LDA (VWN) predicts that tetragonal Pt4Au (I4/m) has a mean density of states in a window of roughly ±0.2 eV centred on EF of 1.458 states/eV per atom.

rVV10 predicts that trigonal NbMo2Se2Te4 (P3m1) (under biaxial strain of -1.5% in the (0001) plane) (remark: without LO-TO splitting) has a highest Γ-point phonon frequency of 280 cm^-1.

optB88-vdW gives orthorhombic Rb2K2Sr3CaAs4 (Fmm2) a harmonic average of the effective mass of holes over crystal directions of 0.844 m_e.

r²SCAN gives GaAlBAs3 (P3m1) (at 7.5 GPa) (remark: without LO-TO splitting) a highest Γ-point phonon frequency of 671 cm^-1.

r²SCAN gives triclinic NaICl (P1) a bulk modulus B0 of 13 GPa.

GGA-PBEsol gives tetragonal CuY3N2S2 (P-4m2) a c13 of 88.40 GPa, a c33 of 83.19 GPa, a c44 of 3.67 GPa, a ν_VRH of 0.449, a polycrystalline longitudinal sound velocity of 4.735 km s⁻¹ and a vt (polycrystal) of 1.441 km s⁻¹.

PET-OMAD-S (machine-learned potential) predicts that monoclinic tantalum diphosphide (TaP2) (C2/m) has a ΔEf of -0.78 eV atom⁻¹.

GGA-PBEsol predicts that Li2BeSiTe4 (I-4) (at 6 GPa) (remark: doubtful) has a direction-averaged optical dielectric constant of 7.774 and a n∞ (orientational average) of 2.788.